Relaxed structures from a DFT study of a Ga vacancy near the interface of HfO2 on GaN(0001)

They can include metastable forms and reference structures, such as a clean host or a free molecule. Learned potentials proposed many of the starting structures, and made any amorphous part.

A periodic cell (Ga74H4Hf36N75O73, net moment 1 μB), relaxed in r2SCAN:
262
Lattice="11.4785 0 0 -0.4415 11.47 0 0.3635 -0.1144 23.3649" pbc="T T T"
N 6.722 0.4 0.088
N 8.954 2.584 0.074
N 5.789 3.333 0.08
N 2.573 3.955 0.11
N 10.991 4.712 0.146
N 4.906 6.353 0.106
N 1.839 7.009 0.126
N 10.25 7.863 0.102
N 0.996 10.238 0.112
N 0.567 1.566 0.186
N 7 8.62 0.208
N 4.169 9.328 0.218
N 8.02 5.617 0.265
N 9.331 10.909 0.332
N 3.672 0.953 0.375
Ga 4.383 4.538 0.702
Ga 0.562 8.414 0.693
Ga 8.814 9.063 0.724
Ga 8.485 0.828 0.778
Ga 10.737 2.896 0.808
Ga 7.553 3.766 0.772
Ga 1.274 5.248 0.792
Ga 9.846 6.094 0.819
Ga 5.843 10.061 0.842
Ga 2.798 10.572 0.762
Ga 5.397 1.594 0.883
Ga 2.249 2.181 0.887
Ga 6.636 6.842 0.93
Ga 3.563 7.58 0.87
Ga -0.336 11.364 0.992
N 7.588 3.792 2.75
N 4.456 4.544 2.71
N 0.524 8.372 2.706
N 8.89 9.116 2.728
N 8.477 0.742 2.753
N 5.387 1.513 2.815
N 2.277 2.236 2.83
N 10.688 2.985 2.785
N 1.372 5.299 2.761
N 9.792 6.082 2.777
N 6.68 6.833 2.84
N 3.59 7.594 2.807
N 5.834 9.952 2.802
N 2.736 10.643 2.763
N -0.368 11.396 2.89
Ga 6.724 0.247 3.43
Ga 3.615 0.955 3.405
Ga 8.916 2.513 3.406
Ga 5.81 3.31 3.387
Ga 2.71 4.037 3.397
Ga 11.099 4.782 3.405
Ga 8.035 5.565 3.417
Ga 4.903 6.305 3.404
Ga 1.811 7.086 3.393
Ga 10.235 7.876 3.376
Ga 7.139 8.642 3.408
Ga 4.065 9.392 3.397
Ga 0.988 10.12 3.422
Ga 9.315 10.893 3.413
Ga 0.514 1.731 3.462
N 5.825 3.279 5.346
N 6.715 0.208 5.377
N 3.611 0.965 5.362
N 0.512 1.746 5.407
N 8.921 2.5 5.375
N 2.724 4.044 5.367
N 11.115 4.8 5.376
N 8.037 5.565 5.373
N 4.937 6.317 5.352
N 1.835 7.096 5.369
N 10.231 7.867 5.353
N 7.142 8.622 5.373
N 4.054 9.373 5.366
N 0.959 10.144 5.381
N 9.334 10.905 5.372
Ga 8.472 0.715 6.02
Ga 5.383 1.482 5.964
Ga 2.291 2.249 5.987
Ga 10.677 3.028 6.037
Ga 7.596 3.777 5.987
Ga 4.501 4.545 5.981
Ga 1.398 5.316 6.007
Ga 9.802 6.086 6.004
Ga 6.698 6.835 5.99
Ga 3.621 7.581 5.984
Ga 0.507 8.367 6.009
Ga 8.905 9.127 6.021
Ga 5.814 9.892 5.998
Ga 2.728 10.651 5.99
Ga 11.1 11.423 5.999
N 5.392 1.452 7.906
N 2.299 2.256 7.94
N 7.613 3.765 7.938
N 4.528 4.528 7.926
N 2.717 10.647 7.947
N 11.533 -0.017 7.956
N 8.465 0.699 7.979
N 10.693 3.049 8.017
N 1.418 5.34 7.992
N 9.81 6.088 7.97
N 6.715 6.829 7.95
N 3.657 7.543 7.958
N 0.506 8.377 7.975
N 8.902 9.133 7.986
N 5.786 9.869 7.962
Ga 3.63 0.973 8.544
Ga 5.842 3.222 8.523
Ga 2.762 4.04 8.541
Ga 6.687 0.174 8.591
Ga 0.546 1.748 8.608
Ga 8.918 2.479 8.59
Ga 8.046 5.555 8.571
Ga 1.877 7.144 8.561
Ga 10.214 7.864 8.649
Ga 7.129 8.62 8.61
Ga 4.017 9.341 8.552
Ga 0.931 10.184 8.57
Ga 9.354 10.909 8.649
Ga 11.134 4.852 8.652
Ga 4.987 6.271 8.668
N 5.862 3.177 10.446
N 6.649 0.095 10.538
N 3.643 0.97 10.474
N 2.849 4.093 10.477
N 8.028 5.542 10.517
N 3.771 9.175 10.549
N 0.873 10.252 10.502
N 0.588 1.797 10.579
N 8.934 2.453 10.56
N 2.028 7.375 10.573
N 10.211 7.875 10.612
N 7.049 8.576 10.552
N 9.347 10.903 10.614
N 11.206 4.931 10.669
N 3.4 7.824 10.906
Ga 7.584 3.745 11.044
Ga 4.659 4.573 11.04
Ga 6.577 6.761 11.046
Ga 2.404 2.3 11.139
Ga 10.717 3.077 11.086
Ga 1.612 5.394 11.139
Ga 2.627 10.704 11.114
Ga 8.407 0.631 11.174
Ga 5.398 1.44 11.184
Ga 0.463 8.523 11.162
Ga 11.534 0.021 11.281
Ga 9.717 6.124 11.327
Ga 8.835 9.114 11.341
Ga 5.699 9.798 11.264
O 10.598 2.851 12.929
O 7.503 3.686 12.907
O 4.804 4.28 12.884
O 2.093 5.368 12.944
O 6.259 6.889 12.861
H 8.749 9.208 12.885
O 2.484 11.056 12.884
O 5.378 1.283 12.989
O 2.507 2.435 13.019
O 0.519 8.644 13.025
O 0.318 0.115 13.136
O 8.293 0.63 13.082
O 9.182 6.247 13.078
O 5.568 9.91 13.084
O 3.174 8.187 13.558
Hf 8.811 2.495 13.9
Hf 1.539 7.113 13.93
Hf 0.692 1.963 13.995
Hf 6.454 5.149 14.051
Hf 3.907 0.853 14.191
Hf 5.025 8.072 14.175
Hf 3.362 4.397 14.326
Hf 1.252 10.185 14.367
O 4.677 6.051 14.596
Hf 6.855 11.125 14.617
O 11.403 5.987 14.71
O 8.918 4.133 15.045
Hf 9.418 6.213 15.024
O 6.73 9.072 14.979
O 1.879 0.845 15.155
O 1.487 3.451 15.193
O 3.071 10.508 15.225
O 10.448 1.872 15.357
O 3.979 2.571 15.45
O 7.741 1.734 15.507
O 2.395 5.933 15.463
O 7.393 6.381 15.535
O 5.562 0.421 15.554
O 1.352 8.288 15.58
O 6.024 4.129 15.731
O 11.312 10.208 15.797
O 8.514 10.756 15.844
O 9.653 7.972 16.232
O 4.281 8.422 16.198
Hf 0.674 4.972 16.338
Hf 7.783 8.877 16.636
Hf 10.683 0.203 16.671
Hf 5.988 2.265 16.691
Hf 9.338 3.163 16.9
O 9.921 5.27 16.869
Hf 4.202 10.433 16.888
Hf 2.507 2.237 17.036
Hf 2.952 7.182 17.016
Hf -0.047 8.613 17.194
O 6.235 10.207 17.168
O 4.629 5.872 17.292
O 2.388 4.353 17.399
Hf 6.656 5.497 17.398
O 0.821 1.231 17.534
O 7.504 3.481 17.576
O 11.352 3.62 17.605
O 0.637 6.591 17.576
O 3.529 0.55 17.719
O 6.884 7.527 17.895
O 1.998 8.918 17.918
O 9.776 1.462 18.041
O 4.426 2.872 18.086
O 10.611 10.244 18.198
O 6.085 0.946 18.342
O 8.188 9.604 18.667
Hf 3.81 4.766 18.792
O 8.396 5.816 18.827
Hf 10.379 5.644 18.862
O 4.407 9.878 18.877
O 3.067 6.755 19.073
O 10.332 7.684 19.143
Hf 11.521 2.276 19.186
O 5.858 4.897 19.237
Hf 6.372 10.609 19.186
O 2.152 2.675 19.326
Hf 4.304 1.197 19.616
O 10.065 3.735 19.643
Hf 7.932 7.625 19.688
Hf 2.837 8.968 19.736
Hf 9.624 10.509 19.96
O 11.381 0.593 20.319
O 8.342 0.208 20.44
O 6.431 8.946 20.436
O 2.317 10.752 20.37
O 5.539 2.552 20.677
O 1.374 5.112 20.672
O 5.692 0.106 20.756
O 1.317 7.906 20.842
O 3.903 4.729 20.957
O 9.012 8.788 21.032
Hf 6.152 4.456 21.134
O 10.081 5.908 21.084
O 3.988 7.936 21.138
O 6.907 6.488 21.168
O 11.685 2.869 21.292
O 7.926 3.451 21.275
Hf 10.809 7.861 21.307
O 11.152 9.893 21.251
O 2.961 1.502 21.366
Hf 2.15 3.356 21.424
Hf 2.612 6.454 21.395
Hf 7.069 1.38 21.514
Hf 1.418 -0.022 21.628
Hf 9.989 3.934 21.668
Hf 5.787 8.029 22.043
H 8.281 5.741 22.639
H 3.994 0.943 22.721
H 9.803 10.786 22.686

A periodic cell (Ga74H4Hf36N75O73, charge -1, net moment 2 μB), relaxed in r2SCAN:
262
Lattice="11.4785 0 0 -0.4415 11.47 0 0.3635 -0.1144 23.3649" pbc="T T T"
N 6.708 0.4 0.083
N 8.933 2.581 0.061
N 5.774 3.339 0.072
N 2.557 3.957 0.106
N 10.969 4.714 0.135
N 4.893 6.351 0.096
N 1.826 7.01 0.12
N 10.24 7.862 0.098
N 0.984 10.237 0.113
N 0.552 1.565 0.171
N 6.989 8.618 0.21
N 4.158 9.327 0.214
N 8.003 5.62 0.262
N 9.316 10.906 0.325
N 3.656 0.953 0.364
Ga 4.364 4.539 0.706
Ga 0.549 8.413 0.698
Ga 8.803 9.06 0.723
Ga 8.471 0.825 0.778
Ga 10.717 2.896 0.796
Ga 7.539 3.767 0.769
Ga 1.254 5.25 0.786
Ga 9.827 6.096 0.82
Ga 5.828 10.061 0.844
Ga 2.785 10.571 0.764
Ga 5.38 1.596 0.874
Ga 2.232 2.182 0.879
Ga 6.618 6.839 0.936
Ga 3.549 7.58 0.869
Ga -0.351 11.362 0.985
N 8.456 0.74 2.746
N 7.563 3.793 2.743
N 4.431 4.547 2.707
N 0.499 8.369 2.701
N 8.866 9.114 2.722
N 5.363 1.514 2.803
N 2.252 2.233 2.817
N 10.665 2.982 2.772
N 1.343 5.297 2.75
N 9.761 6.081 2.773
N 6.647 6.831 2.84
N 3.562 7.593 2.801
N 5.81 9.95 2.799
N 2.714 10.642 2.758
N -0.391 11.393 2.88
Ga 6.7 0.248 3.425
Ga 3.59 0.955 3.405
Ga 8.891 2.513 3.401
Ga 5.784 3.31 3.388
Ga 2.68 4.034 3.393
Ga 11.071 4.781 3.405
Ga 8.003 5.566 3.424
Ga 4.869 6.307 3.421
Ga 1.782 7.081 3.398
Ga 10.209 7.874 3.379
Ga 7.116 8.638 3.411
Ga 4.039 9.389 3.401
Ga 0.964 10.115 3.424
Ga 9.294 10.889 3.413
Ga 0.491 1.727 3.458
N 5.793 3.278 5.34
N 2.687 4.037 5.349
N 10.193 7.865 5.345
N 6.689 0.21 5.363
N 3.58 0.963 5.355
N 0.486 1.736 5.398
N 8.888 2.501 5.362
N 11.071 4.798 5.367
N 7.987 5.57 5.372
N 4.883 6.323 5.365
N 1.787 7.085 5.362
N 7.112 8.615 5.367
N 4.021 9.372 5.36
N 0.929 10.133 5.375
N 9.309 10.899 5.366
Ga 8.449 0.714 6.011
Ga 5.354 1.478 5.961
Ga 2.261 2.25 5.995
Ga 10.648 3.021 6.028
Ga 7.563 3.779 5.988
Ga 4.456 4.537 5.985
Ga 1.36 5.3 6.018
Ga 9.755 6.088 6.007
Ga 6.644 6.839 6.014
Ga 3.555 7.592 6.008
Ga 0.466 8.357 6.023
Ga 8.87 9.123 6.029
Ga 5.787 9.89 5.989
Ga 2.695 10.647 5.995
Ga 11.077 11.414 6.005
N 5.365 1.445 7.897
N 2.269 2.252 7.942
N 7.581 3.77 7.936
N 4.479 4.514 7.913
N 5.772 9.877 7.93
N 2.679 10.644 7.938
N 11.515 -0.035 7.959
N 8.452 0.698 7.96
N 10.665 3.03 7.987
N 1.364 5.294 7.977
N 9.735 6.096 7.959
N 6.617 6.839 7.974
N 3.538 7.579 7.971
N 0.436 8.367 7.972
N 8.857 9.133 7.988
Ga 3.597 0.965 8.542
Ga 5.806 3.222 8.508
Ga 6.679 0.174 8.571
Ga 0.518 1.737 8.602
Ga 8.899 2.479 8.572
Ga 2.725 4.03 8.6
Ga 11.069 4.848 8.638
Ga 7.965 5.577 8.584
Ga 4.845 6.288 8.635
Ga 1.755 7.097 8.635
Ga 7.085 8.626 8.626
Ga 4.005 9.358 8.564
Ga 0.906 10.151 8.587
Ga 10.157 7.859 8.675
Ga 9.334 10.904 8.65
N 5.938 3.08 10.424
N 6.722 0.138 10.514
N 3.619 0.987 10.464
N 8.939 2.44 10.536
N 2.907 4.035 10.526
N 7.864 5.581 10.529
N 1.59 7.088 10.535
N 4.056 9.617 10.478
N 0.882 10.171 10.527
N 0.573 1.763 10.575
N 10.794 4.847 10.563
N 4.757 6.148 10.579
N 10.107 7.88 10.645
N 7.055 8.621 10.571
N 9.362 10.91 10.617
Ga 7.616 3.738 11.022
Ga 5.399 1.377 11.147
Ga 2.369 2.312 11.134
Ga 10.705 3.031 11.091
Ga 6.477 6.867 11.126
Ga 2.628 10.707 11.112
Ga 8.445 0.658 11.171
Ga 4.741 4.292 11.165
Ga 2.789 5.878 11.217
Ga 0.414 8.413 11.188
Ga 11.558 -0.023 11.291
Ga 9.564 6.145 11.335
Ga 5.786 9.898 11.285
Ga 8.808 9.143 11.355
O 10.639 2.831 12.944
O 7.593 3.671 12.879
H 8.739 9.265 12.904
O 2.509 11.001 12.895
O 5.384 1.267 12.956
O 2.541 2.292 13.003
O 4.998 4.251 13.02
O 2.518 5.426 13.023
O 6.37 6.96 12.965
O 8.332 0.651 13.09
O 9.048 6.185 13.128
O 0.547 8.609 13.059
O 5.686 9.982 13.124
O 0.343 0.1 13.155
O 3.274 8.146 13.426
Hf 8.861 2.493 13.914
Hf 1.643 7.08 13.896
Hf 0.773 1.976 13.981
Hf 6.687 5.207 14.045
Hf 3.919 0.841 14.154
Hf 5.085 8.12 14.187
Hf 1.261 10.167 14.359
Hf 3.692 4.491 14.547
O -0.003 5.936 14.634
Hf 6.9 11.113 14.611
O 4.864 6.149 14.686
O 8.848 4.17 15.045
Hf 9.509 6.234 15.045
O 6.793 9.063 15.006
O 1.886 0.838 15.191
O 1.58 3.442 15.192
O 3.095 10.509 15.227
O 10.465 1.922 15.388
O 5.608 0.408 15.536
O 7.771 1.751 15.529
O 4.047 2.507 15.498
O 2.469 5.974 15.497
O 7.502 6.401 15.634
O 1.422 8.283 15.561
O 5.958 4.157 15.679
O -0.136 10.202 15.814
O 8.559 10.75 15.864
O 9.712 7.976 16.237
O 4.303 8.453 16.209
Hf 0.747 4.952 16.305
Hf 10.713 0.217 16.659
Hf 6.003 2.264 16.662
Hf 7.822 8.859 16.659
O 10 5.254 16.832
Hf 9.352 3.175 16.9
Hf 4.241 10.463 16.881
Hf 2.521 2.216 17.023
Hf 2.969 7.227 17.035
Hf -0.003 8.629 17.201
O 6.276 10.2 17.176
O 4.63 5.877 17.304
O 2.451 4.331 17.363
Hf 6.659 5.522 17.4
O 7.496 3.518 17.539
O 0.675 6.586 17.549
O 0.84 1.224 17.56
O 11.409 3.629 17.604
O 3.534 0.539 17.74
O 6.868 7.545 17.937
O 1.998 8.933 17.942
O 9.791 1.48 18.037
O 4.447 2.864 18.108
O 10.624 10.257 18.197
O 6.087 0.929 18.318
O 8.213 9.591 18.685
Hf 3.824 4.758 18.797
Hf 10.433 5.661 18.834
O 8.445 5.846 18.77
O 4.43 9.868 18.871
O 3.071 6.752 19.089
O 10.401 7.696 19.137
Hf 11.528 2.29 19.181
Hf 6.392 10.599 19.186
O 2.15 2.727 19.333
O 5.869 4.909 19.253
Hf 4.327 1.203 19.611
O 10.068 3.758 19.614
Hf 7.947 7.615 19.704
Hf 2.86 8.982 19.751
Hf 9.646 10.514 19.958
O 11.402 0.6 20.319
O 8.361 0.215 20.438
O 2.347 10.758 20.394
O 6.45 8.95 20.455
O 5.713 0.11 20.747
O 5.558 2.552 20.677
O 1.348 5.139 20.687
O 1.338 7.927 20.853
O 3.893 4.724 20.959
O 9.034 8.784 21.029
O 10.066 5.926 21.061
O 4 7.939 21.14
Hf 6.145 4.457 21.153
O 6.919 6.484 21.173
O 11.668 2.883 21.284
O 7.929 3.465 21.268
Hf 10.83 7.863 21.305
O 11.164 9.898 21.251
O 2.957 1.519 21.355
Hf 2.136 3.366 21.416
Hf 2.618 6.459 21.393
Hf 7.085 1.381 21.515
Hf 1.426 -0.016 21.633
Hf 9.981 3.956 21.647
Hf 5.792 8.028 22.05
H 8.261 5.748 22.637
H 3.98 0.941 22.709
H 9.785 10.785 22.678

A periodic cell (Ga74H4Hf36N75O73, charge -3), relaxed in r2SCAN:
262
Lattice="11.4785 0 0 -0.4415 11.47 0 0.3635 -0.1144 23.3649" pbc="T T T"
N 6.718 0.416 0.063
N 8.951 2.597 0.067
N 5.779 3.369 0.061
N 2.566 3.966 0.097
N 10.978 4.717 0.137
N 4.893 6.368 0.086
N 1.829 7.017 0.114
N 10.244 7.866 0.087
N 0.992 10.245 0.095
N 0.569 1.58 0.169
N 6.998 8.629 0.185
N 4.162 9.34 0.181
N 8.012 5.627 0.257
N 9.326 10.92 0.31
N 3.668 0.969 0.353
Ga 4.372 4.558 0.721
Ga 0.55 8.422 0.704
Ga 8.812 9.074 0.728
Ga 8.48 0.839 0.782
Ga 10.733 2.904 0.824
Ga 7.545 3.78 0.782
Ga 1.262 5.254 0.798
Ga 9.836 6.101 0.829
Ga 5.834 10.07 0.837
Ga 2.797 10.587 0.767
Ga 5.391 1.619 0.867
Ga 2.244 2.192 0.896
Ga 6.63 6.852 0.931
Ga 3.553 7.598 0.873
Ga -0.341 11.38 0.984
N 8.468 0.757 2.737
N 7.574 3.808 2.745
N 4.441 4.567 2.704
N 1.355 5.311 2.749
N 0.508 8.386 2.686
N 8.88 9.131 2.711
N 2.725 10.66 2.738
N 5.378 1.539 2.784
N 2.264 2.254 2.82
N 10.676 2.996 2.785
N 9.776 6.095 2.774
N 6.664 6.847 2.824
N 3.575 7.614 2.788
N 5.821 9.971 2.774
N -0.38 11.411 2.872
Ga 6.707 0.266 3.433
Ga 3.608 0.971 3.416
Ga 8.899 2.525 3.423
Ga 5.792 3.328 3.406
Ga 2.695 4.054 3.418
Ga 11.086 4.797 3.426
Ga 8.015 5.584 3.437
Ga 4.884 6.333 3.433
Ga 1.796 7.103 3.406
Ga 10.222 7.892 3.396
Ga 7.124 8.66 3.417
Ga 4.052 9.413 3.424
Ga 0.98 10.132 3.434
Ga 9.304 10.907 3.428
Ga 0.505 1.739 3.479
N 6.696 0.243 5.347
N 3.605 0.992 5.337
N 5.803 3.31 5.347
N 1.8 7.112 5.34
N 7.13 8.634 5.343
N 4.041 9.401 5.344
N 0.499 1.752 5.408
N 8.899 2.519 5.375
N 2.704 4.065 5.364
N 11.091 4.81 5.378
N 8.013 5.584 5.377
N 4.915 6.35 5.352
N 10.208 7.881 5.352
N 0.941 10.147 5.359
N 9.317 10.921 5.37
Ga 8.441 0.722 6.042
Ga 5.367 1.499 5.981
Ga 2.288 2.256 6.011
Ga 10.66 3.032 6.05
Ga 7.571 3.798 6.007
Ga 4.476 4.585 6.013
Ga 1.383 5.345 6.033
Ga 9.778 6.103 6.021
Ga 6.669 6.874 6.016
Ga 0.496 8.38 6.029
Ga 8.869 9.143 6.047
Ga 11.098 11.419 6.026
Ga 3.581 7.642 6.066
Ga 5.789 9.909 6.062
Ga 2.728 10.66 6.063
N 5.381 1.491 7.912
N 2.272 2.309 7.944
N 4.508 4.545 7.945
N 3.532 7.457 7.909
N 5.955 9.947 7.896
N 2.58 10.798 7.895
N 11.49 -0.016 7.968
N 8.461 0.749 7.984
N 10.665 3.042 8.018
N 7.587 3.797 7.957
N 1.343 5.328 7.99
N 9.768 6.095 7.982
N 6.68 6.865 7.969
N 0.478 8.379 7.981
N 8.912 9.132 7.993
Ga 3.61 0.956 8.529
Ga 5.802 3.253 8.534
Ga 2.728 4.076 8.539
Ga 6.652 0.162 8.578
Ga 0.542 1.737 8.588
Ga 8.89 2.501 8.591
Ga 11.086 4.841 8.638
Ga 7.988 5.6 8.584
Ga 4.879 6.395 8.578
Ga 1.854 7.148 8.594
Ga 10.206 7.881 8.648
Ga 7.079 8.686 8.626
Ga 0.972 10.19 8.556
Ga 9.321 10.92 8.634
N 6.701 0.208 10.545
N 3.642 1.018 10.471
N 5.816 3.251 10.469
N 2.759 4.047 10.491
N 7.973 5.588 10.545
N 0.927 10.201 10.512
N 0.564 1.766 10.588
N 8.893 2.488 10.579
N 4.881 6.35 10.569
N 1.79 7.117 10.618
N 10.188 7.877 10.62
N 7.128 8.679 10.605
N 9.371 10.934 10.616
N 11.094 4.856 10.662
N 4.039 9.423 10.766
Ga 2.741 10.688 11.039
Ga 5.391 1.48 11.148
Ga 2.377 2.269 11.114
Ga 10.675 3.03 11.074
Ga 7.542 3.786 11.052
Ga 4.528 4.536 11.097
Ga 1.462 5.289 11.122
Ga 6.652 6.907 11.127
Ga 3.575 7.7 11.124
Ga 0.473 8.456 11.112
Ga 11.579 -0.029 11.245
Ga 8.432 0.663 11.157
Ga 5.742 9.934 11.24
Ga 9.695 6.124 11.292
Ga 8.872 9.158 11.349
O 10.599 2.816 12.942
O 7.504 3.68 12.937
O 4.8 4.239 12.947
H 8.87 9.25 12.907
O 2.45 11.099 12.862
O 5.374 1.31 12.971
O 2.512 2.42 13.038
O 2.029 5.246 12.962
O 6.402 6.907 12.997
O 0.611 8.64 13.014
O 0.305 0.084 13.148
O 8.315 0.607 13.11
O 9.241 6.229 13.079
O 3.356 7.829 13.155
O 5.699 9.974 13.189
Hf 8.81 2.467 13.886
Hf 1.546 7.055 13.869
Hf 0.699 1.928 13.969
Hf 3.918 0.838 14.141
Hf 6.425 5.116 14.079
Hf 5.123 8.046 14.161
Hf 3.325 4.34 14.312
Hf 1.236 10.209 14.306
O 4.704 6.034 14.64
Hf 6.869 11.052 14.596
O 11.434 5.981 14.704
Hf 9.431 6.174 15.005
O 6.827 8.969 15.002
O 9.006 4.093 15.053
O 1.876 0.825 15.177
O 1.476 3.403 15.223
O 3.092 10.452 15.156
O 10.47 1.821 15.366
O 2.407 5.901 15.434
O 5.58 0.398 15.545
O 7.773 1.738 15.541
O 3.984 2.542 15.455
O 1.456 8.263 15.493
O 7.442 6.295 15.584
O 6.052 4.094 15.784
O -0.136 10.162 15.794
O 8.559 10.716 15.878
O 4.301 8.389 16.124
O 9.701 7.938 16.228
Hf 0.686 4.951 16.332
Hf 10.72 0.177 16.657
Hf 6.016 2.229 16.678
Hf 7.853 8.855 16.657
Hf 4.2 10.403 16.842
Hf 9.358 3.121 16.892
O 9.96 5.254 16.881
Hf 2.513 2.215 17.016
Hf 2.99 7.136 16.976
O 6.24 10.172 17.14
Hf 0.004 8.589 17.156
O 4.661 5.857 17.307
O 2.413 4.346 17.384
Hf 6.691 5.455 17.419
O 0.691 6.589 17.541
O 0.851 1.191 17.563
O 7.544 3.45 17.605
O 11.377 3.585 17.601
O 3.552 0.519 17.697
O 6.917 7.505 17.908
O 2.052 8.903 17.859
O 9.806 1.417 18.045
O 4.429 2.839 18.094
O 10.648 10.192 18.194
O 6.115 0.93 18.347
O 8.202 9.592 18.673
Hf 3.825 4.742 18.794
O 8.407 5.785 18.841
O 4.422 9.839 18.841
Hf 10.385 5.618 18.863
O 3.071 6.73 19.049
O 10.361 7.647 19.138
Hf 11.533 2.256 19.189
Hf 6.377 10.576 19.161
O 2.149 2.693 19.325
O 5.865 4.859 19.256
Hf 4.321 1.179 19.599
O 10.074 3.715 19.643
Hf 7.934 7.596 19.706
Hf 2.853 8.926 19.701
Hf 9.648 10.488 19.945
O 11.394 0.574 20.327
O 8.355 0.182 20.432
O 6.438 8.924 20.431
O 2.332 10.706 20.356
O 5.7 0.073 20.733
O 5.536 2.524 20.686
O 1.368 5.106 20.699
O 1.334 7.883 20.821
O 3.899 4.711 20.953
O 9.031 8.77 21.018
O 10.068 5.895 21.086
O 3.997 7.911 21.11
Hf 6.153 4.429 21.168
O 6.907 6.467 21.169
O 11.172 9.865 21.228
O 2.958 1.478 21.333
O 11.681 2.859 21.29
O 7.926 3.426 21.262
Hf 10.827 7.838 21.302
Hf 2.145 3.339 21.432
Hf 2.624 6.438 21.412
Hf 7.08 1.348 21.495
Hf 1.443 -0.058 21.625
Hf 9.991 3.92 21.679
Hf 5.781 8.025 22.055
H 8.28 5.751 22.63
H 3.984 0.957 22.7
H 9.787 10.805 22.663
